DFT results

| Crystal | Space group | System | Functional | Outer atoms move out from slab middle (Y) [Å] | Outer atoms move out from slab middle (Sb) [Å] | Outer atoms move out from slab middle (S) [Å] |
|---|---|---|---|---|---|---|
| tetragonal Y5Sb4S | I4/m | (001) facet, top layer Y5Sb4S, then Y5Sb4S | r²SCAN+rVV10 | -0.18 | 0.20 | -0.22 |